Compound  Symmetry  Case  Method  Result
orthorhombic Mn3Co2PtIr2  Fmm2, no. 42  on the lattice of Mn3Co2PtNi2  hybrid DFT (HSE06)  net moment 0.00 μB per atom
tetragonal La4Sn2O  I4/mmm, no. 139  -  DFT (r2SCAN)  lattice constant a 4.867 Å; lattice constant c 17.65 Å; density 6.428 g/cm³; mean distance to the nearest neighbour 2.866 Å
trigonal LaAgSeSO8  P3m1, no. 156  -2.4% biaxial strain in the (0001) plane  hybrid DFT (HSE06)  theoretical band gap 4.90 eV
tetragonal Na2CAs2  I4/mmm, no. 139  -  WC  energy of formation 0.28 eV per atom
Ag2HgGeSe2Te2  Ama2  -  hybrid DFT (HSE06)  theoretical band gap 0.00 eV
orthorhombic Ca4SSe3  Cmmm, no. 65  -  PET-OMAD-S (machine-learned potential)  bulk modulus 52 GPa
trigonal W2Ru7Pt  P3m1, no. 156  -  SevenNet-0 (machine-learned potential)  energy of formation 0.06 eV per atom
Ge7Si  P-4m2  +2% uniaxial strain along [100]  HSE03  theoretical band gap 0.48 eV
trigonal InGa3NSb3  P3m1, no. 156  -  SevenNet-0 (machine-learned potential)  volume 27.0 Å³ per atom
LiIn3P2Te2  P-4m2  -  PET-MAD-S 1.6+D3(BJ) (machine-learned potential)  lowest optical phonon at the zone centre (negative if imaginary) 40.57 cm⁻¹
monoclinic WMo3  P2/m, no. 10  +1.5% uniaxial strain along [001], other dimensions held  PET-OMat-S (machine-learned potential)  energy relative to the unstrained cell 4.633 meV/atom; uniaxial stress, positive in tension 6.105 GPa
orthorhombic FeCoB2  Amm2, no. 38  -  SevenNet-0 (machine-learned potential)  bulk modulus 275 GPa